transition-state theory on optB88-vdW//r2SCAN+rVV10 gives the reaction O-H* + HfCl4 → O-HfCl3* + HCl at a full inhibitor layer of butylphosphonic acid (bound by BuPO3H2 + OH* → PC4H10O3* + H2O; 3.3 per nm²) on amorphous HfO2 with 6.7×10¹⁴ OH/cm² (1.19 nm² surface unit cell, gas-phase pressure of 10 Pa) (remark: not checked against measurements; one patch of a glass that a learned potential made; the top may be a constrained point on the way into the layer; with estimated vibrations) a log10 of the net turnover frequency in s⁻¹ at 150 °C, neglecting competing reactions of 2.5, a log10 of the net turnover frequency in s⁻¹ at 250 °C, neglecting competing reactions of 2.5 and a log10 of the net turnover frequency in s⁻¹ at 350 °C, neglecting competing reactions of 1.9. ωB97X-D3(BJ) predicts that gaseous [TaF5]2 (name: tantalum pentafluoride dimer) has a ZPVE of 0.656 eV. r2SCAN-D4/SMD//B3LYP-D4 predicts that the reaction of the SiO2 model cluster Si(OSiH3)F2-OSiH3 with OH⁻ and N(CH3)4⁺ in water that breaks the Si–O bond (associative route in 1 M pre-associated etchant with 3 extra explicit solvent waters) (remark: this method missed its lab check) has a Gibbs free energy of activation ΔG‡ at 25 °C for the greatest climb from the reactants or any previously reached minimum of 56.1 kJ/mol and a common logarithm of the transition-state theory (TST) rate per bond per second with 1 molar pre-associated etchant at 25 °C of 3.0. RPBE on r2SCAN geometries gives ruthenium diffusion by exchange with a vacancy in tantalum carbide TaC [Fm-3m, No. 225] (substitutional on the Ta site, paired with V_Ta) (remark: not checked against measurements) a solute–vacancy binding enthalpy at 0 K (positive when the pair is bound) of 0.24 eV.